DFT results

formula	system	theory	result
isolated neutral Sb–Xe atom pair	most stable electronic state found within the spin-unrestricted approach	scalar-relativistic r²SCAN	expectation value of S² at a separation of 1.4 Å 0.76; expectation value of S² at a separation of 1.5 Å 0.76; expectation value of S² at a separation of 1.6 Å 0.76; expectation value of S² at a separation of 1.8 Å 0.76; expectation value of S² at a separation of 2 Å 0.76; expectation value of S² at a separation of 2.2 Å 0.76
isolated neutral Ga–Sb atom pair	most stable electronic state found within the spin-unrestricted approach	scalar-relativistic r²SCAN	expectation value of S² at a separation of 2.2 Å 2.01; expectation value of S² at a separation of 2.4 Å 2.02